Calculated properties

Crystal & Case & Functional & Remark & Result \\
\hline
amorphous mixed oxide of indium, gallium and zinc in the atomic proportions 1:2:1 & O atom (bonded to 1 In, 1 Ga and 2 Zn; 2.63 Å from the defect) at interstitial H (charge -1; as H on metal; nearest metals Zn at 1.6 Å, In at 2.2 Å, Ga at 2.2 Å, Ga at 3.3 Å and Zn at 3.6 Å) & r2SCAN & such values missed their lab check; a learned potential made the glass; usually not the lowest form at this charge; includes a lasting rearrangement of the glass & ¹⁷O quadrupole coupling constant (C_Q) -2.82 MHz; electric-field-gradient (EFG) asymmetry η 0.50 \\
gadolinium and germanium co-doped monoclinic HfO$_2$ (P21/c) on 12.5% and 6.25% of cation sites respectively, with 3.12% of O sites vacant for charge compensation & 0 GPa, Hf$_{26}$Gd$_4$Ge$_2$O$_{62}$ quasirandom supercell, single configuration & HSE06 on r²SCAN+rVV10 geometries & not checked against measurements; a more distorted form of the stress-free monoclinic phase is lower & energy relative to the polar orthorhombic Pca2_1 phase -22.3 meV per formula unit \\